First-principles data

Task: estimate the r2SCAN+rVV10 result for C4H16B10 (C2/c).
Answer: hole effective mass at 4 degrees from the direction perpendicular to the bc plane 9.8 m₀, mh* along b 10 m₀ and effective hole mass along a direction tilted 4° from the c axis 25 m₀

Task: estimate the r²SCAN result for Ir1 P1 Ti1 (Pnma, #62).
Answer: theoretical energy gap including spin-orbit interaction 0.00 eV